Simulation summary

tin(IV) sulfide, freestanding sheet, bilayer, one layer rotated by 180°, S directly above S; PBE+D3(BJ); adhesion energy between the two layers 0.186 J/m2
Bi$_2$SeTe$_2$, freestanding sheet, bilayer, 180° twist, Te on top of Se; PET-OMAD-S+D3(BJ) (machine-learned potential); adhesion energy between the two layers 0.644 J/m2
WSSe, freestanding sheet, bilayer, parallel stacking, S above a hollow site; MACE-MPA-0+D3(BJ) (machine-learned potential); adhesion energy between the two layers 0.526 J/m2
InSe, sheet, two layers, turned 180°, Se over In; LDA; adhesion energy between the two layers 0.159 J/m2
GeSe2, sheet, two layers, parallel, Se over Se; r2SCAN+D3(BJ); adhesion energy between the two layers 0.193 J/m2
BiSbSe$_3$, freestanding sheet, parallel-stacked bilayer with Se directly above non-interfacial Se; SevenNet-l3i5+D3(BJ) (machine-learned potential); adhesion energy between the two layers 0.397 J/m2
SnBiSbS4, sheet, two layers, turned 180°, S over S; LDA; adhesion energy between the two layers 0.112 J/m2
ordered GaSe$_{0.5}$S$_{0.5}$, freestanding sheet, bilayer, 180° twist, Se on top of Ga; SevenNet-l3i5+D3(BJ) (machine-learned potential); adhesion energy between the two layers 0.292 J/m2